Computed values

BaO2 (001)/SiC2N4 (110) junction by r2SCAN+rVV10 → work of separation 0.201 J/m², shortest distance across 2.83 Å, interface dipole 0.125 eV
PtS (101)/SnO2 (100) junction, lattice match 2 by r2SCAN+rVV10 → work of separation 0.660 J/m², shortest distance across 1.62 Å, interface dipole -0.743 eV
TiW (100) [bcc (100)]/LaTe (100) junction by r2SCAN+rVV10 → work of separation 1.96 J/m², shortest distance across 2.92 Å, contact potential 0.887 eV
CaZrO3 (010)/tetragonal ZrO2 (001) junction by r2SCAN+rVV10 → work of separation 1.79 J/m², shortest distance across 2.05 Å, interface dipole -1.73 eV
Pt (100)/FeSi (100) junction by r2SCAN+rVV10 (remark: this method failed a lab check: work of separation) → work of separation 4.78 J/m²
CoSi (100)/WP2 (021) junction, lattice match 3 by r2SCAN+rVV10 → work of separation 2.16 J/m², shortest distance across 2.09 Å, contact potential -0.814 eV
YSi (010)/HoTl (110) junction, lattice match 3 by r2SCAN+rVV10 → work of separation 1.71 J/m², shortest distance across 3.06 Å, contact potential -1.31 eV
Ag (111)/AlNbO4 (110) junction by r2SCAN+rVV10 (remark: this method failed a lab check: work of separation) → work of separation 0.735 J/m²
F-43m GaP(110) on Pm-3m TlCl(110) by r2SCAN+rVV10 → work of separation 0.657 J/m², shortest distance across 2.43 Å, interface dipole 1.17 eV
P6/mmm MgB2(0001) on Fm-3m Pt(111), fit 2 by r2SCAN+rVV10 → work of separation 4.64 J/m², shortest distance across 2.08 Å, contact potential 0.0115 eV
NiSi2 (111)/TaS2 (0001) junction by r2SCAN+rVV10 → work of separation 0.847 J/m², shortest distance across 2.37 Å, contact potential -1.41 eV
Pm-3m LaPb3(110) on C2/c Pd5B2(100) by r2SCAN+rVV10 → work of separation 2.79 J/m², shortest distance across 2.71 Å, contact potential -1.19 eV
CaHBr (001)/MgO (100) junction by r2SCAN+rVV10 → work of separation 0.258 J/m², shortest distance across 3.22 Å, interface dipole -0.129 eV
YP (100)/Pt (100) junction, lattice match 3 by r2SCAN+rVV10 → work of separation 3.12 J/m², shortest distance across 2.30 Å, contact potential -1.81 eV
CuAl2 (110)/TiCoSb (110) junction by r2SCAN+rVV10 (remark: this method failed a lab check: work of separation) → work of separation 2.33 J/m²
AuSn4 (001)/SrH2 (001) junction by r2SCAN+rVV10 (remark: this method failed a lab check: work of separation) → work of separation 0.608 J/m²
rhombohedral Al2O3 (01-12)/MgPdF6 (01-12) junction by r2SCAN+rVV10 → work of separation 1.06 J/m², shortest distance across 1.79 Å, interface dipole -1.47 eV
CrB4 (100)/SrGa4 (112) junction by r2SCAN+rVV10 → work of separation 3.24 J/m², shortest distance across 2.21 Å, contact potential -0.00240 eV
LaSe (100)/SrMg2N2 (0001) junction by r2SCAN+rVV10 (remark: this method failed a lab check: work of separation) → work of separation 0.766 J/m²
Zr3AlN (010)/YRh2 (111) junction by r2SCAN+rVV10 → work of separation 4.10 J/m², shortest distance across 2.33 Å, contact potential 0.647 eV
NiFe2O4 (011) [spinel (111)]/FeAs2 (010) junction by r2SCAN+rVV10 → work of separation 1.84 J/m², shortest distance across 1.77 Å, interface dipole 0.933 eV
Ru5Si3 (110)/Ag (110) junction by r2SCAN+rVV10 → work of separation 3.01 J/m², shortest distance across 2.35 Å, contact potential 0.456 eV
Al (100)/NiGe (001) junction by r2SCAN+rVV10 → work of separation 2.21 J/m², shortest distance across 2.47 Å, contact potential -0.205 eV
Fm-3m TbAs(100) on Pm-3m NiAl(110) by r2SCAN+rVV10 → work of separation 1.63 J/m², shortest distance across 2.54 Å, contact potential -0.974 eV
TaB2 (0001)/LaGaO3 (110) junction by r2SCAN+rVV10 (remark: this method failed a lab check: work of separation) → work of separation 2.51 J/m²
Zr (10-11)/Gd2BiO2 (103) junction, lattice match 2 by r2SCAN+rVV10 → work of separation 2.27 J/m², shortest distance across 2.04 Å, contact potential -0.0522 eV
B6P (01-12)/CuGaS2 (101) junction by r2SCAN+rVV10 → work of separation 1.98 J/m², shortest distance across 1.83 Å, interface dipole -0.136 eV
Pd2Si (10-10)/TbZn (110) junction by r2SCAN+rVV10 → work of separation 3.07 J/m², shortest distance across 2.51 Å, contact potential 1.05 eV
AlN (11-20)/SiGe (110) junction by r2SCAN+rVV10 → work of separation 1.93 J/m², shortest distance across 1.79 Å, interface dipole -1.22 eV
Sr2NBr (10-14)/Ge (110) junction by r2SCAN+rVV10 → work of separation 1.17 J/m², shortest distance across 1.91 Å, interface dipole -2.64 eV
TlBiS2 (10-14)/RbLuS2 (10-14) junction by r2SCAN+rVV10 → work of separation 0.916 J/m², shortest distance across 2.71 Å, interface dipole 0.569 eV
HfRu (111)/Cu (111) junction, lattice match 2 by r2SCAN+rVV10 → work of separation 3.79 J/m², shortest distance across 2.52 Å, contact potential -0.806 eV